Relaxed structures from a DFT study of interstitial Ti at the Lomer edge dislocation in Ge (Fd-3m)

They can include metastable forms and reference structures, such as a clean host or a free molecule. Learned potentials proposed many of the starting structures, and made any amorphous part.

The defect in the dipole's cell (Ge560Ti, charge +2), relaxed in r2SCAN:
561
Lattice="19.962 -20.1924 -2.0262 19.9653 20.1924 1.9898 0 0 16.0607" pbc="T T T"
Ge 20.147 -17.938 0.043
Ge 18.22 -16.512 -0.003
Ge 22.23 -16.53 -0.003
Ge 20.506 -12.265 -0.019
Ge 24.511 -12.264 -0.023
Ge 16.603 -12.214 -0.019
Ge 12.667 -12.093 -0.015
Ge 10.651 -10.773 -0.01
Ge 14.674 -10.772 -0.017
Ge 18.572 -10.793 -0.019
Ge 22.508 -10.815 -0.024
Ge 26.57 -10.847 -0.026
Ge 8.638 -6.783 -0.007
Ge 12.636 -6.783 -0.013
Ge 16.515 -6.616 -0.018
Ge 20.385 -6.492 -0.024
Ge 24.402 -6.456 -0.026
Ge 32.522 -6.386 -0.03
Ge 28.494 -6.343 -0.028
Ge 10.639 -5.488 -0.008
Ge 6.771 -5.275 -0.007
Ge 14.507 -5.276 -0.011
Ge 18.35 -5.057 -0.02
Ge 34.653 -5.088 -0.031
Ge 22.32 -5.03 -0.024
Ge 26.36 -4.959 -0.027
Ge 30.509 -4.812 -0.029
Ti 35.364 -1.876 -0.034
Ge 9.412 -1.324 -0.01
Ge 11.899 -1.328 -0.006
Ge 5.688 -0.823 -0.004
Ge 15.644 -0.827 -0.016
Ge 33.049 -0.791 -0.033
Ge 1.707 -0.743 -0.002
Ge 19.674 -0.745 -0.02
Ge 23.715 -0.688 -0.023
Ge 27.818 -0.552 -0.026
Ge 37.962 -0.462 -0.034
Ge 34.704 -3.567 1.929
Ge 37.33 -1.889 1.862
Ge 19.731 -19.403 2.002
Ge 18.389 -15.111 2.002
Ge 22.375 -15.121 2.007
Ge 20.42 -13.681 1.995
Ge 24.453 -13.717 1.992
Ge 16.533 -13.582 1.991
Ge 10.642 -9.436 1.996
Ge 14.666 -9.432 1.99
Ge 18.566 -9.401 1.989
Ge 22.499 -9.368 1.985
Ge 26.556 -9.352 1.985
Ge 30.578 -9.361 1.991
Ge 8.627 -8.115 2.001
Ge 12.66 -8.114 1.995
Ge 16.594 -7.985 1.992
Ge 20.49 -7.917 1.986
Ge 24.493 -7.918 1.984
Ge 28.557 -7.844 1.988
Ge 10.646 -4.186 1.998
Ge 6.877 -3.914 2.001
Ge 14.417 -3.917 1.996
Ge 18.158 -3.641 1.986
Ge 22.131 -3.597 1.983
Ge 26.217 -3.499 1.983
Ge 30.434 -3.327 2.01
Ge 8.877 -2.61 1.997
Ge 12.42 -2.614 2.004
Ge 5.212 -2.217 2.002
Ge 16.09 -2.222 1.993
Ge 20.036 -2.152 1.99
Ge 24.043 -2.107 1.987
Ge 32.694 -2.101 2.025
Ge 28.168 -1.974 1.988
Ge 8.297 1.97 2.004
Ge 13.013 1.965 1.996
Ge 4.146 2.124 2.01
Ge 17.177 2.109 1.993
Ge 21.2 2.157 1.989
Ge 25.159 2.223 1.985
Ge 36.156 2.223 1.953
Ge 28.849 2.604 1.971
Ge 32.424 2.572 1.984
Ge 10.652 3.241 2
Ge 6.332 3.503 2.004
Ge 14.982 3.492 1.997
Ge 19.096 3.599 1.995
Ge 23.086 3.642 1.992
Ge 26.846 3.907 1.981
Ge 34.434 3.876 1.959
Ge 30.646 4.156 1.971
Ge 8.618 7.821 2
Ge 12.664 7.823 1.997
Ge 16.744 7.922 1.995
Ge 20.752 7.921 1.992
Ge 24.653 7.983 1.986
Ge 28.596 8.099 1.979
Ge 10.634 9.326 1.998
Ge 14.671 9.344 1.996
Ge 18.742 9.374 1.994
Ge 22.68 9.402 1.989
Ge 26.589 9.419 1.986
Ge 24.721 13.58 1.987
Ge 20.832 13.715 1.992
Ge 16.787 13.754 1.994
Ge 22.886 15.139 1.989
Ge 18.891 15.187 1.99
Ge 33.348 -0.599 3.948
Ge 35.618 0.826 3.946
Ge 20.077 -18.01 4.006
Ge 18.177 -16.55 3.991
Ge 22.178 -16.574 3.997
Ge 20.504 -12.263 4.002
Ge 24.512 -12.26 3.998
Ge 16.598 -12.212 3.997
Ge 12.667 -12.099 3.996
Ge 10.651 -10.776 4.003
Ge 14.67 -10.771 3.999
Ge 18.57 -10.793 3.997
Ge 22.507 -10.814 3.996
Ge 26.572 -10.846 3.996
Ge 8.641 -6.784 4.009
Ge 12.637 -6.783 4.002
Ge 16.517 -6.616 3.998
Ge 20.389 -6.49 3.992
Ge 24.414 -6.452 3.991
Ge 28.518 -6.339 4.005
Ge 32.63 -6.313 3.984
Ge 10.64 -5.488 4.007
Ge 6.775 -5.276 4.008
Ge 14.508 -5.276 4.005
Ge 18.353 -5.057 3.995
Ge 22.327 -5.029 3.992
Ge 26.379 -4.958 3.992
Ge 34.791 -4.95 3.983
Ge 30.549 -4.822 4.014
Ge 9.4 -1.322 4.006
Ge 11.891 -1.324 4.009
Ge 5.652 -0.822 4.012
Ge 15.642 -0.827 4
Ge 1.628 -0.735 4.013
Ge 19.674 -0.745 3.996
Ge 23.716 -0.687 3.993
Ge 37.545 -0.626 3.961
Ge 27.816 -0.547 3.994
Ge 13.419 0.549 4.005
Ge 7.877 0.552 4.01
Ge 3.782 0.701 4.012
Ge 17.521 0.691 4.002
Ge 21.565 0.75 3.999
Ge 25.598 0.83 3.996
Ge 29.364 1.313 3.979
Ge 31.858 1.301 3.991
Ge 10.649 4.774 4.008
Ge 6.451 4.961 4.013
Ge 14.851 4.955 4.004
Ge 18.91 5.034 4.001
Ge 22.89 5.059 3.998
Ge 26.744 5.269 3.987
Ge 34.497 5.25 3.968
Ge 30.625 5.467 3.977
Ge 8.6 6.308 4.01
Ge 12.695 6.307 4.006
Ge 16.82 6.454 4.004
Ge 20.851 6.494 4.001
Ge 24.732 6.611 3.994
Ge 28.624 6.764 3.985
Ge 32.627 6.76 3.977
Ge 14.666 10.848 4.003
Ge 18.74 10.83 4
Ge 22.676 10.798 3.995
Ge 26.582 10.761 3.992
Ge 24.654 12.207 3.993
Ge 12.627 12.334 4.022
Ge 16.733 12.279 3.996
Ge 20.748 12.284 3.997
Ge 19.118 16.639 3.981
Ge 23.104 16.559 3.995
Ge 21.233 18.052 3.995
Ge 19.696 -19.427 6.002
Ge 18.361 -15.137 6.002
Ge 22.354 -15.144 6
Ge 20.401 -13.7 6
Ge 24.437 -13.733 5.997
Ge 16.527 -13.582 6.005
Ge 10.644 -9.441 6.012
Ge 14.665 -9.431 6.005
Ge 18.567 -9.399 6.004
Ge 22.504 -9.361 5.999
Ge 26.564 -9.348 6.003
Ge 30.6 -9.338 5.997
Ge 8.629 -8.118 6.017
Ge 12.66 -8.114 6.011
Ge 16.594 -7.985 6.007
Ge 20.492 -7.916 6.001
Ge 24.5 -7.915 5.999
Ge 28.566 -7.842 6.007
Ge 10.641 -4.186 6.014
Ge 6.867 -3.913 6.016
Ge 14.415 -3.915 6.011
Ge 18.163 -3.64 6.001
Ge 22.147 -3.595 5.998
Ge 26.26 -3.491 5.996
Ge 34.951 -3.47 5.983
Ge 30.595 -3.247 5.994
Ge 8.869 -2.61 6.012
Ge 12.415 -2.612 6.018
Ge 5.194 -2.221 6.018
Ge 16.091 -2.223 6.009
Ge 20.044 -2.152 6.005
Ge 24.065 -2.105 6.001
Ge 37.162 -2.08 5.961
Ge 28.231 -1.967 5.998
Ge 32.964 -1.97 5.988
Ge 8.284 1.968 6.018
Ge 13.011 1.965 6.012
Ge 4.121 2.115 6.021
Ge 17.176 2.109 6.008
Ge 21.197 2.157 6.004
Ge 25.152 2.225 6.002
Ge 36.062 2.212 5.974
Ge 28.838 2.603 5.988
Ge 32.393 2.598 5.994
Ge 10.646 3.238 6.015
Ge 6.315 3.495 6.017
Ge 14.98 3.492 6.013
Ge 19.093 3.6 6.011
Ge 23.081 3.645 6.009
Ge 26.838 3.909 5.997
Ge 34.395 3.906 5.987
Ge 30.618 4.171 5.99
Ge 8.617 7.82 6.022
Ge 12.667 7.825 6.014
Ge 16.745 7.922 6.011
Ge 20.751 7.923 6.007
Ge 24.653 7.983 6.001
Ge 28.596 8.097 5.993
Ge 10.634 9.322 6.024
Ge 14.675 9.346 6.012
Ge 18.742 9.377 6.009
Ge 22.68 9.403 6.003
Ge 26.589 9.418 6
Ge 24.726 13.579 6.001
Ge 20.842 13.722 5.998
Ge 16.818 13.76 5.993
Ge 22.894 15.14 6
Ge 18.903 15.194 5.987
Ge 20.077 -18.011 7.999
Ge 18.176 -16.551 8.011
Ge 22.177 -16.575 8
Ge 20.503 -12.264 8.001
Ge 24.511 -12.264 7.998
Ge 16.598 -12.212 8.012
Ge 12.667 -12.099 8.02
Ge 26.569 -10.853 7.999
Ge 10.651 -10.777 8.024
Ge 14.67 -10.771 8.014
Ge 18.57 -10.794 8.01
Ge 22.508 -10.816 8.001
Ge 8.642 -6.784 8.023
Ge 12.638 -6.783 8.018
Ge 16.519 -6.615 8.013
Ge 20.394 -6.489 8.006
Ge 24.425 -6.448 8.004
Ge 28.549 -6.312 8.003
Ge 32.657 -6.3 8
Ge 10.641 -5.488 8.022
Ge 6.775 -5.276 8.023
Ge 14.509 -5.276 8.019
Ge 18.356 -5.057 8.01
Ge 22.335 -5.029 8.007
Ge 26.395 -4.953 8.004
Ge 34.818 -4.94 7.998
Ge 30.598 -4.779 8.001
Ge 9.396 -1.322 8.02
Ge 11.888 -1.323 8.024
Ge 5.642 -0.825 8.026
Ge 15.642 -0.827 8.014
Ge 1.611 -0.741 8.028
Ge 19.676 -0.746 8.011
Ge 23.721 -0.687 8.007
Ge 37.503 -0.679 7.995
Ge 33.387 -0.555 7.997
Ge 27.828 -0.549 8.004
Ge 13.418 0.548 8.019
Ge 7.87 0.55 8.024
Ge 3.767 0.695 8.026
Ge 17.522 0.691 8.016
Ge 21.566 0.75 8.013
Ge 25.603 0.829 8.009
Ge 35.619 0.828 7.994
Ge 29.365 1.317 7.999
Ge 31.859 1.315 8.001
Ge 10.648 4.773 8.022
Ge 6.443 4.955 8.025
Ge 14.851 4.955 8.02
Ge 18.909 5.035 8.017
Ge 22.886 5.062 8.014
Ge 26.74 5.27 8.005
Ge 34.484 5.265 7.998
Ge 30.615 5.472 8.001
Ge 8.595 6.302 8.025
Ge 12.695 6.307 8.021
Ge 16.82 6.455 8.02
Ge 20.849 6.498 8.017
Ge 24.729 6.613 8.011
Ge 28.617 6.769 8.005
Ge 32.615 6.768 7.998
Ge 18.742 10.837 8.012
Ge 22.676 10.801 8.009
Ge 26.584 10.759 8.008
Ge 14.678 10.855 8.017
Ge 24.657 12.207 8.008
Ge 16.739 12.292 8.01
Ge 20.75 12.29 8.007
Ge 12.661 12.366 8.022
Ge 19.101 16.606 8.01
Ge 23.084 16.554 8.011
Ge 21.209 18.046 8.007
Ge 19.731 -19.404 10.003
Ge 18.388 -15.112 10.002
Ge 22.374 -15.123 9.993
Ge 20.42 -13.683 10.005
Ge 24.452 -13.721 10.001
Ge 16.533 -13.582 10.019
Ge 10.642 -9.436 10.027
Ge 14.667 -9.432 10.02
Ge 18.568 -9.401 10.017
Ge 22.502 -9.367 10.009
Ge 26.561 -9.354 10.002
Ge 30.599 -9.339 10.006
Ge 8.627 -8.115 10.032
Ge 12.661 -8.114 10.026
Ge 16.596 -7.986 10.021
Ge 20.492 -7.917 10.014
Ge 24.498 -7.919 10.008
Ge 28.564 -7.845 9.997
Ge 10.64 -4.185 10.029
Ge 6.867 -3.913 10.031
Ge 14.415 -3.915 10.025
Ge 18.163 -3.641 10.016
Ge 22.147 -3.595 10.012
Ge 26.26 -3.49 10.01
Ge 34.952 -3.47 10.013
Ge 30.595 -3.247 10.008
Ge 8.869 -2.61 10.028
Ge 12.415 -2.612 10.031
Ge 5.194 -2.221 10.034
Ge 16.092 -2.223 10.023
Ge 20.044 -2.152 10.02
Ge 24.065 -2.105 10.015
Ge 37.163 -2.08 10.029
Ge 28.231 -1.967 10.011
Ge 32.965 -1.97 10.006
Ge 8.284 1.967 10.03
Ge 13.011 1.964 10.026
Ge 4.12 2.114 10.032
Ge 17.176 2.108 10.022
Ge 21.197 2.157 10.019
Ge 25.152 2.225 10.014
Ge 36.062 2.211 10.015
Ge 28.838 2.602 10.009
Ge 32.393 2.598 10.009
Ge 10.646 3.236 10.027
Ge 6.313 3.492 10.029
Ge 14.981 3.491 10.027
Ge 19.094 3.6 10.025
Ge 23.081 3.644 10.022
Ge 26.838 3.909 10.014
Ge 34.395 3.906 10.008
Ge 30.618 4.171 10.012
Ge 8.622 7.825 10.027
Ge 12.671 7.828 10.027
Ge 16.747 7.926 10.026
Ge 20.749 7.928 10.023
Ge 24.651 7.986 10.017
Ge 28.596 8.097 10.015
Ge 10.644 9.332 10.027
Ge 14.679 9.351 10.026
Ge 18.741 9.386 10.025
Ge 22.678 9.408 10.019
Ge 26.589 9.419 10.019
Ge 24.727 13.578 10.016
Ge 20.851 13.711 10.022
Ge 16.824 13.752 10.024
Ge 22.894 15.138 10.019
Ge 18.912 15.175 10.021
Ge 20.149 -17.937 11.962
Ge 18.221 -16.513 12.006
Ge 22.231 -16.531 12.001
Ge 20.506 -12.265 12.019
Ge 24.511 -12.265 12.015
Ge 16.603 -12.214 12.028
Ge 12.667 -12.093 12.031
Ge 10.651 -10.773 12.036
Ge 14.674 -10.772 12.029
Ge 18.572 -10.794 12.025
Ge 22.508 -10.815 12.018
Ge 26.571 -10.849 12.013
Ge 8.64 -6.782 12.039
Ge 12.638 -6.783 12.032
Ge 16.518 -6.617 12.027
Ge 20.39 -6.492 12.02
Ge 24.413 -6.454 12.016
Ge 28.517 -6.341 11.999
Ge 32.63 -6.314 12.016
Ge 10.641 -5.488 12.037
Ge 6.774 -5.274 12.039
Ge 14.509 -5.276 12.033
Ge 18.354 -5.057 12.025
Ge 22.327 -5.03 12.021
Ge 26.378 -4.959 12.014
Ge 34.79 -4.95 12.013
Ge 30.549 -4.822 11.987
Ge 9.4 -1.322 12.035
Ge 11.891 -1.324 12.039
Ge 5.651 -0.822 12.041
Ge 15.643 -0.827 12.029
Ge 1.628 -0.735 12.042
Ge 19.674 -0.745 12.025
Ge 23.716 -0.687 12.021
Ge 33.348 -0.599 12.045
Ge 37.545 -0.627 12.03
Ge 27.817 -0.548 12.014
Ge 13.42 0.548 12.033
Ge 7.877 0.552 12.038
Ge 3.781 0.701 12.041
Ge 17.522 0.691 12.031
Ge 21.565 0.75 12.027
Ge 25.599 0.829 12.022
Ge 35.618 0.825 12.043
Ge 29.364 1.313 12.019
Ge 31.859 1.301 12.011
Ge 10.651 4.774 12.033
Ge 6.45 4.959 12.032
Ge 14.852 4.955 12.033
Ge 18.911 5.034 12.031
Ge 22.889 5.06 12.028
Ge 34.497 5.25 12.027
Ge 26.743 5.27 12.021
Ge 30.624 5.467 12.024
Ge 8.6 6.304 12.031
Ge 12.697 6.307 12.033
Ge 16.822 6.455 12.033
Ge 20.851 6.496 12.031
Ge 24.732 6.613 12.025
Ge 28.624 6.764 12.025
Ge 32.627 6.759 12.02
Ge 18.741 10.837 12.037
Ge 22.675 10.802 12.03
Ge 26.582 10.761 12.025
Ge 14.678 10.855 12.035
Ge 24.655 12.209 12.025
Ge 16.739 12.292 12.039
Ge 20.749 12.291 12.035
Ge 12.66 12.365 12.031
Ge 19.101 16.605 12.034
Ge 23.085 16.554 12.028
Ge 21.209 18.046 12.027
Ge 19.994 -19.228 14.032
Ge 18.392 -15.121 14.032
Ge 22.371 -15.127 14.03
Ge 20.418 -13.683 14.03
Ge 24.452 -13.722 14.027
Ge 16.537 -13.587 14.035
Ge 10.643 -9.435 14.042
Ge 14.667 -9.431 14.035
Ge 18.567 -9.402 14.033
Ge 22.5 -9.368 14.027
Ge 26.556 -9.354 14.022
Ge 30.578 -9.361 14.013
Ge 8.627 -8.114 14.047
Ge 12.661 -8.114 14.041
Ge 16.596 -7.986 14.036
Ge 20.491 -7.917 14.03
Ge 24.493 -7.919 14.025
Ge 28.557 -7.845 14.016
Ge 10.646 -4.186 14.044
Ge 6.876 -3.913 14.047
Ge 14.417 -3.917 14.039
Ge 18.157 -3.642 14.031
Ge 22.131 -3.597 14.027
Ge 26.216 -3.5 14.023
Ge 30.431 -3.328 13.992
Ge 8.877 -2.61 14.043
Ge 12.42 -2.613 14.045
Ge 16.09 -2.223 14.039
Ge 20.036 -2.152 14.034
Ge 24.042 -2.108 14.029
Ge 32.692 -2.1 13.969
Ge 28.167 -1.975 14.021
Ge 8.297 1.97 14.043
Ge 13.014 1.965 14.04
Ge 4.147 2.124 14.044
Ge 17.178 2.109 14.037
Ge 21.2 2.157 14.034
Ge 25.159 2.223 14.03
Ge 36.157 2.221 14.037
Ge 28.849 2.604 14.027
Ge 32.424 2.572 14.019
Ge 10.652 3.24 14.041
Ge 6.332 3.502 14.042
Ge 14.983 3.492 14.042
Ge 19.096 3.599 14.04
Ge 23.086 3.642 14.037
Ge 26.846 3.908 14.029
Ge 34.435 3.875 14.036
Ge 30.646 4.156 14.031
Ge 8.617 7.818 14.037
Ge 12.667 7.824 14.04
Ge 16.745 7.922 14.041
Ge 20.751 7.923 14.038
Ge 24.652 7.983 14.032
Ge 28.596 8.099 14.029
Ge 10.634 9.321 14.033
Ge 14.675 9.346 14.04
Ge 18.742 9.377 14.041
Ge 22.68 9.403 14.035
Ge 26.589 9.42 14.033
Ge 24.726 13.58 14.033
Ge 20.842 13.722 14.047
Ge 22.894 15.141 14.038
Ge 34.698 -3.571 14.068
Ge 5.211 -2.216 14.051
Ge 37.324 -1.89 14.13
Ge 16.818 13.76 14.057
Ge 18.903 15.195 14.056
Ge 13.421 0.549 16.049
Ge 17.523 0.692 16.046
Ge 21.565 0.75 16.043
Ge 25.6 0.825 16.039
Ge 35.851 0.815 16.025
Ge 29.372 1.308 16.029
Ge 31.874 1.299 16.031
Ge 14.851 4.955 16.049
Ge 18.91 5.033 16.047
Ge 22.891 5.058 16.043
Ge 26.744 5.269 16.034
Ge 34.492 5.26 16.028
Ge 30.626 5.469 16.031
Ge 8.601 6.308 16.05
Ge 12.695 6.307 16.049
Ge 16.82 6.454 16.049
Ge 20.852 6.493 16.046
Ge 24.732 6.612 16.04
Ge 28.624 6.764 16.035
Ge 32.624 6.768 16.029
Ge 14.666 10.848 16.049
Ge 18.74 10.83 16.049
Ge 22.676 10.798 16.043
Ge 26.582 10.762 16.039
Ge 24.654 12.208 16.04
Ge 12.628 12.334 16.032
Ge 20.748 12.284 16.046
Ge 23.103 16.559 16.045
Ge 21.233 18.053 16.04
Ge 7.899 0.556 16.054
Ge 3.832 0.71 16.057
Ge 10.65 4.774 16.05
Ge 6.452 4.96 16.053
Ge 16.733 12.278 16.052
Ge 19.116 16.641 16.063
